At the r²SCAN level, AsGaInN [Cm, monoclinic] shows a ΔEf of -0.1 eV atom⁻¹.
At the GGA-PBE level, BrCu2P [P-6m2, hexagonal] shows a DOS within ~0.4 eV of EF of 0.380 states/eV per atom.
At the EDIP (force field) level, 4H-silicon carbide [P6_3mc, hexagonal] ((0001) in-plane biaxial strain of +1.2%) shows a strain energy per atom of 4.659 meV atom⁻¹ and a ⟨σ∥⟩ (tension positive) of 5.923 GPa.
According to WC, Cu2InLa [Fm-3m, cubic] (uniaxial [111] strain of -4.5%, laterally clamped) has a lowest optical-branch frequency at the BZ center (negative for an imaginary mode) of 108.0 1/cm.